r2SCAN meta-GGA gives boron substituting for silicon with added hydrogen close to the interface between SiO2 and Si(001) (d_int = 0.6 Å (in Si, from interface #1)) (remark: one site in one model; not checked against measurements) a binding energy (positive if bound) relative to interstitial H 7.1 Å into the Si (Fermi level at the VBM of Si) of 1.94 eV, a binding energy (positive if bound) relative to interstitial H 7.1 Å into the Si (Fermi level at mid-gap of Si) of 2.32 eV and a binding energy (positive if bound) relative to interstitial H 7.1 Å into the Si (Fermi level at the CBM of Si) of 1.98 eV.